Calculated properties

Within HSE, the scandium-hydrogen pair (Sc_Hf–Hᵢ) in ordered Hf₀.₅Zr₀.₅O₂ (space group No. 7) (polar orthorhombic phase, Hf and Zr in alternate (001) planes, charge -1, spin 1/2, about C1 symmetry, nucleus: Sc with 7 O at 2.10 to 2.32 Å and 1 H at 2.36 Å, part of the defect, 3.77 Å from the atom with the most spin) (remark: transition-metal guests' couplings missed their lab check; this charge is never the stable one) is found to have an isotropic ⁴⁵Sc hyperfine coupling a of -3.33 MHz and an axial ⁴⁵Sc hyperfine coupling b (A∥ = a + 2b) of -0.48 MHz.
The gallium-scandium pair (Ga_Zr–Sc_Zr) in monoclinic zirconium(IV) oxide (space group No. 14) (charge -1, spin 1/2, about C1 symmetry, nucleus: Sc with 7 O at 2.06 to 2.29 Å, part of the defect, 2.29 Å from the atom with the most spin) was studied in HSE (remark: transition-metal guests' couplings missed their lab check; this charge is never the stable one), where its isotropic ⁴⁵Sc hyperfine coupling a equals -10.8 MHz and its axial ⁴⁵Sc hyperfine coupling b (A∥ = a + 2b) equals 0.35 MHz.
A scandium atom occupying a germanium lattice site (Sc_Ge) in rutile germanium(IV) oxide (charge 0, spin 1/2, about Cs symmetry, nucleus: Sc with 6 O at 1.96 to 2.16 Å, part of the defect, 2.16 Å from the atom with the most spin) was studied in HSE (remark: transition-metal guests' couplings missed their lab check), where its isotropic ⁴⁵Sc hyperfine coupling a equals -11.4 MHz and its axial ⁴⁵Sc hyperfine coupling b (A∥ = a + 2b) equals 0.30 MHz.
Within r2SCAN on HSE06 geometries, the indium-scandium pair (In_Hf–Sc_Hf) in monoclinic hafnium(IV) oxide (charge -1, spin 1/2, about C1 symmetry, nucleus: Sc with 7 O at 2.09 to 2.26 Å, part of the defect, 2.1 Å from the atom with the most spin) (remark: transition-metal guests' couplings missed their lab check; a lower, rearranged state exists) is found to have an isotropic ⁴⁵Sc hyperfine coupling a of -17.5 MHz and an axial ⁴⁵Sc hyperfine coupling b (A∥ = a + 2b) of -0.55 MHz.
Within HSE, the sulfur-scandium pair (S_N–Sc_Al) in wurtzite aluminium nitride (space group No. 186) (charge 0, spin 1/2, about Cs symmetry, nucleus: Sc with 4 N at 2.05 to 2.46 Å and 1 S at 2.39 Å, part of the defect and with the most spin) (remark: transition-metal guests' couplings missed their lab check; the orbital term is left out, and may be large) is found to have an isotropic ⁴⁵Sc hyperfine coupling a of -69.0 MHz and an axial ⁴⁵Sc hyperfine coupling b (A∥ = a + 2b) of -24.4 MHz.
The boron-scandium pair (B_Mg–Sc_Mg) in MgO (magnesium monoxide) (space group No. 225) (charge -1, spin 1/2, about Cs symmetry, nucleus: Sc with 6 O at 2.05 to 2.41 Å and 1 B at 2.38 Å, part of the defect, 2.38 Å from the atom with the most spin) was studied in HSE (remark: transition-metal guests' couplings missed their lab check), where its isotropic ⁴⁵Sc hyperfine coupling a equals -8.84 MHz and its axial ⁴⁵Sc hyperfine coupling b (A∥ = a + 2b) equals 8.86 MHz.